Compound; System; Method; Remark; net Bader charge of the titanium atom in the ground state [e]
bare rutile TiO2(110); "surface Ti atom (bonded to 5 O, and to C of the adsorbate; 0.9 Å below the adsorbate-free surface's top heavy atom) beside the adsorbed product of the step ZnEt2 → ZnEt* + Et*, coverage 0.87 per nm²"; r2SCAN on r2SCAN+rVV10 geometries; the product may have lower forms; 2.19